Crystal, Symmetry, Case, Functional, Result
Cu3CeBi2, P-3m1, -, DFT-PBEsol, N(E) within ~0.2 eV of E_F 1.367 states/eV per atom; DOS spin polarization near E_F 89.02 %; largest atomic spin magnetic moment 0.862 μB
HfN4Nb2Ta, Pmm2, in the unit cell of TaNb2VN4, DFT-PBEsol, N(E) within ~0.2 eV of E_F 0.341 states/eV per atom
Mo3NbTaW, Pm, -, HSE12, N(E) within ~0.2 eV of E_F 0.387 states/eV per atom
AlGe2MgY, P3m1, -, r²SCAN+SOC, N(E) within ~0.2 eV of E_F 0.127 states/eV per atom
bcc lithium, -, -, DFT-HSE06, N(E) within ~0.2 eV of E_F 0.399 states/eV per atom; ⟨v_F⟩ 10.16 10⁵ m/s
Ag2SnSb, R-3m, -, DFT-PBEsol, N(E) within ~0.2 eV of E_F 0.376 states/eV per atom; ⟨v_F⟩ 10.42 10⁵ m/s; direction-averaged Drude plasma frequency 7.369 eV; Drude plasma frequency for light polarized in the basal plane 6.834 eV; intraband plasma energy for polarisation parallel to the c axis 8.336 eV; direction-averaged resistivity scaling figure of merit (ρ_0λ) 10.18 10⁻¹⁶ Ω m²
AgErS2, R-3m, in the unit cell of KErS2, PBEsol+SOC, N(E) within ~0.2 eV of E_F 1.310 states/eV per atom; largest atomic spin magnetic moment 2.547 μB; max. abs. orbital moment on a single atom 3.965 μB
LaOs4Y, F-43m, -, vdW-DF-cx, N(E) within ~0.2 eV of E_F 1.139 states/eV per atom